DFT results

additional Br atom in a-TiSi, mean of the per-cell values by r2SCAN (remark: not checked against measurements; a saddle's energy may be too low, if the glass itself settled; an unconverged hop may be higher; the chain of hops may not join up in DFT; a learned potential made the glass) => zero-point energy correction to the activation energy for permeation, Br₂(g) reference 0.02 eV